[r²SCAN on HSE06 geometries] monoclinic ZrO2 (space group P21/c), Cl on O's site next to F on O's site, charge -1, spin 1/2, on the O site with 3 Zr at a mean 2.09 Å and the O site with 3 Zr at a mean 2.09 Å, about C1 symmetry, nucleus: Zr with 5 O at 2.11 to 2.27 Å, 1 F at 2.35 Å and 1 Cl at 2.41 Å, 4.52 Å from the atom with the most spin (remark: hardly checked against measurements for such a metal; this charge is never the stable one; much of the isotropic part may be the PAW potential's error; the isotropic part is numerically unsure by about 3 MHz; the orbital term is left out, and may be large; the isotropic part lacks core polarization; in a test radical the isotropic part was over 25% off the all-electron value): ⁹¹Zr Fermi contact term A_iso = -7.12 MHz